Calculated properties

1. triclinic In(SeO$_{4}$)(OH) (P$\bar{1}$): HSE06+D3 mean atomic volume 13 Å³/atom
2. ZnBe2S3 (Cc): r2SCAN, averaged at 300 K, over all directions average hole effective mass 1.06 m_0
3. δ-MoN (P63mc): GGA-PBEsol density 9.29 g/cc, signed distance to the hull of all other phases (positive above) 11 meV per atom, Fermi-level density of states 0.37 per eV per atom; vs observed: MoN (hexagonal): density = 9.18 g/cm³ (theoretical density)
4. rhombohedral Mg$_{7}$Hg$_{6}$MoTe$_{13}$I (R3): r2SCAN+rVV10 K$_{0}$ 37 GPa
5. rhombohedral CrRhO$_{3}$ (R$\bar{3}$): HSE mean atomic volume 10 Å³/atom
6. orthorhombic CdBeO$_{2}$ (Pna2$_{1}$): HSE calculated band gap E$_{g}$ 3.0 eV
7. tetragonal Pt$_{5}$InSi (P4/mmm): r²SCAN density 16.69 g/cc, signed distance to the hull of all other phases (positive above) -5 meV per atom, cohesive energy of the solid 5.67 eV per atom, Fermi-level density of states 0.41 per eV per atom
8. hexagonal CrVN$_{2}$ (P6$_{3}$/mmc): r²SCAN K$_{0}$ 296 GPa